formula & symmetry & system & theory & remark & result & measured \\
\hline
Ti2WMoC4 & C2/m & (010) surface, 7.6 Å film & SevenNet-l3i5 (machine-learned potential) & - & surface energy per unit area 2.96 J/m² & - \\
YFeIn$_5$ & P4/mmm, #123 & neutral Y-on-Fe antisite defect, 28-atom cell, μ$_i$ = μ$_i$(pure element) & DFT (PBEsol) & - & ΔE$_f$ 0.90 eV & - \\
W & Pm-3n, #223 & - & r2SCAN+SOC & - & calculated E$_g$ 0.00 eV & band gap 0 eV (β, a metal, no gap) \\
TiPd$_4$Al$_3$ (11-20) & R-3m, #166 & film thickness 4.3 Å & r2SCAN+SOC & doubtful: it includes the strain energy of another functional's geometry & surface energy per unit area 1.46 J/m² & - \\
SrZn$_2$Al$_6$ & P4/mmm, #123 & - & v2-sregTM & doubtful & DOS within ~0.4 eV of E$_F$ 0.410 states/eV per atom & - \\
CsScHgF$_6$ & P312, #149 & - & hybrid DFT (HSE06) & doubtful & unit cell dimension c 6.274 Å & - \\
Tl$_4$ZrTe$_4$ & C2/m, #12 & - & DFT (r2SCAN) & - & V/N 34.8 A^3/atom & - \\
AgCu7 & P4/mmm & - & DFT (LDA) & - & DOS within ~0.2 eV of E$_F$ 0.279 states/eV per atom & - \\
ErCu2Si2 (erbium copper silicide) & I4/mmm & (100)-oriented surface, 5.9-Å-thick slab & DFT (PBEsol) & - & average distance from each atom to its closest neighbor 2.449 Å; height difference between the highest and lowest nuclei in the film 4.243 Å; closest atom–atom distance 2.304 Å & - \\
Ni6BSi2 & P31m & Ga substituting for Si, 1 in 6 & DFT (PBEsol) & - & substitution energy E$_{sub}$ 0.85 eV & - \\
HfZr$_3$Al$_2$C$_2$ & P3m1, #156 & neutral C interstitial, 32 atoms per supercell & DFT (r2SCAN) & - & DOS within ~0.4 eV of E$_F$ 0.390 states/eV per atom & - \\
pseudobrookite MgTi$_2$O$_5$ & - & W-for-Mg substitution, substitution level 1/6 & DFT (r2SCAN) & - & M$_{tot}$ per cell 4 μ_B & - \\